DFT results

| compound | system | functional | remark | r(Cl-V) [Å] | perpendicular height above the outermost heavy atom of the adsorbate-free substrate [Å] |
|---|---|---|---|---|---|
| NH₂- and NH-covered beta-phase Si₃N₄(0001) (6.0 and 6.0 per nm², respectively) | Cl atom (in Cl2OV; bonded to V; one of 2 alike) of the adsorbed product of the step N-H* + VOCl3 → N-VOCl2* + HCl, coverage 0.67 × 10¹⁴ cm⁻² | r2SCAN+rVV10 | the product may have lower forms | 2.18 | 2.7 |